First-principles data

amorphous indium gallium oxide with an atomic In:Ga ratio of 1:5, O atom (bonded to 3 Ga at 1.87 to 1.93 Å), pristine, quenched model 8
functional: r²SCAN
remark: such values missed their lab check; a learned potential made the glass
electric quadrupole coupling constant C_Q of the O-17 nucleus: 7.28 MHz
η$_{Q}$: 0.47

amorphous In-Ga-Zn oxide (In:Ga:Zn = 1:3:6), O atom (bonded to 1 Ga and 3 Zn; 3.17 Å from the defect) at an O vacancy holding two H (charge +2; as one H on metal and a hydroxyl; the missing O was bonded to 4 Zn; nearest metals Zn at 1.8 Å, Zn at 2.1 Å, Zn at 2.7 Å, Zn at 2.9 Å and Ga at 3.5 Å)
functional: r²SCAN
remark: such values missed their lab check; a learned potential made the glass
electric quadrupole coupling constant C_Q of the O-17 nucleus: -0.65 MHz
η$_{Q}$: 0.87

amorphous In-Ga-Zn oxide (In:Ga:Zn = 2:3:1), O atom (bonded to 1 In, 1 Ga and 1 Zn; 3.21 Å from the defect) at interstitial H (charge -1; as a hydroxyl; nearest metals Zn at 2.4 Å, Zn at 2.5 Å, In at 2.6 Å, Ga at 2.9 Å and Ga at 3.3 Å)
functional: r²SCAN
remark: such values missed their lab check; a learned potential made the glass; metals trap two of the electrons, and in HSE06 such forms are almost never as stable as charge +1; includes a lasting rearrangement of the glass
electric quadrupole coupling constant C_Q of the O-17 nucleus: 4.41 MHz
η$_{Q}$: 0.62

amorphous indium gallium oxide with an atomic In:Ga ratio of 1:2, O atom (bonded to 3 Ga; 3.36 Å from the defect) at interstitial H (charge -1; as H on metal; nearest metals Ga at 1.7 Å, Ga at 1.9 Å, In at 3.3 Å, Ga at 3.4 Å and Ga at 3.4 Å)
functional: LAK on r2SCAN geometries
remark: such values missed their lab check; a learned potential made the glass; usually not the lowest form at this charge
electric quadrupole coupling constant C_Q of the O-17 nucleus: 6.37 MHz

non-crystalline In–Ga–Zn oxide with [In]:[Ga]:[Zn] = 3:2:1, O atom (bonded to 1 In, 1 Ga and 1 Zn at 1.82 to 2.31 Å), pristine, quenched model 5
functional: HSE06 on r2SCAN geometries
remark: such values missed their lab check; a learned potential made the glass
electric quadrupole coupling constant C_Q of the O-17 nucleus: 4.22 MHz

amorphous indium gallium oxide with an atomic In:Ga ratio of 2:1, O atom (bonded to 3 In and 1 Ga; 3.12 Å from the defect) at an O vacancy holding one H (charge -1; as H on metal; the missing O was bonded to 2 In and 1 Ga; nearest metals Ga at 1.9 Å, In at 2.1 Å, In at 2.3 Å, In at 3.2 Å and Ga at 3.3 Å)
functional: HSE06 on r2SCAN geometries
remark: such values missed their lab check; a learned potential made the glass; metals trap two of the electrons, and in HSE06 such forms are almost never as stable as charge +1; the sign means little, as η is near 1
electric quadrupole coupling constant C_Q of the O-17 nucleus: 1.72 MHz

amorphous In-Zn oxide (In:Zn = 5:1), O atom (bonded to 5 In at 2.12 to 2.62 Å), defect-free, quenched sample 4
functional: HSE06 on r2SCAN geometries
remark: such values missed their lab check; a learned potential made the glass
electric quadrupole coupling constant C_Q of the O-17 nucleus: 3.90 MHz

amorphous indium zinc oxide with an atomic In:Zn ratio of 2:1, O atom (bonded to 2 In and 2 Zn; 3.58 Å from the defect) at interstitial H (charge +1; as a hydroxyl; nearest metals In at 2.7 Å, In at 2.8 Å, Zn at 2.8 Å, In at 2.9 Å and In at 3.1 Å)
functional: LAK on r2SCAN geometries
remark: such values missed their lab check; a learned potential made the glass
electric quadrupole coupling constant C_Q of the O-17 nucleus: -2.46 MHz

amorphous gallium zinc oxide with an atomic Ga:Zn ratio of 1:1, O atom (bonded to 2 Ga and 1 Zn; 3.76 Å from the defect) at interstitial H (charge +1; as a hydroxyl; nearest metals Ga at 2.4 Å, Zn at 2.4 Å, Ga at 3.0 Å, Zn at 3.1 Å and Zn at 3.5 Å)
functional: r²SCAN
remark: such values missed their lab check; a learned potential made the glass
electric quadrupole coupling constant C_Q of the O-17 nucleus: 3.88 MHz
η$_{Q}$: 0.71

amorphous gallium zinc oxide with an atomic Ga:Zn ratio of 2:1, O atom (bonded to 2 Ga and 1 Zn; 3.61 Å from the defect) at an O vacancy with one H 2.3 Å away (charge -1; as H on metal; the missing O was bonded to 2 Ga and 1 Zn; the metals nearest to the vacant site are Zn at 1.2 Å, Ga at 1.7 Å, Ga at 2.5 Å, Ga at 3.0 Å and Ga at 3.1 Å)
functional: r²SCAN
remark: such values missed their lab check; a learned potential made the glass; metals trap two of the electrons
electric quadrupole coupling constant C_Q of the O-17 nucleus: 5.11 MHz
η$_{Q}$: 0.85

amorphous gallium zinc oxide with an atomic Ga:Zn ratio of 5:1, O atom (bonded to 3 Ga and 1 Zn; 3.92 Å from the defect) at interstitial H (charge -1; as H on metal; nearest metals Ga at 1.6 Å, Zn at 1.9 Å, Ga at 3.0 Å, Ga at 3.2 Å and Ga at 3.2 Å)
functional: r²SCAN
remark: such values missed their lab check; a learned potential made the glass; usually not the lowest form at this charge; the sign means little, as η is near 1
electric quadrupole coupling constant C_Q of the O-17 nucleus: -1.83 MHz
η$_{Q}$: 1